Computed values

A surface Hf atom (bonded to 7 O; 1.9 Å below the surface's top heavy atom; one of 3 alike) of hydroxylated monoclinic HfO2(-111), with 2.3 terminal OH and 2.3 bridging OH per nm² was studied in HSE06 ΔSCF on r²SCAN+rVV10 geometries (remark: its lab check passed, but had no case like this; less sure for a transition metal in a compound), where its E_B(Hf 4f7/2) − E_B(substrate Hf 4f7/2) equals -0.05 eV.